Computed values

We ran DFT (r2SCAN) on P diffusion in bulk fcc Ir (remark: this method missed its lab check) and found that its substitutional P energy relative to the most stable P site there is 0.00 eV and its energy of the P_Ir–v_Ir pair above the most favourable P configuration there is 0.58 eV.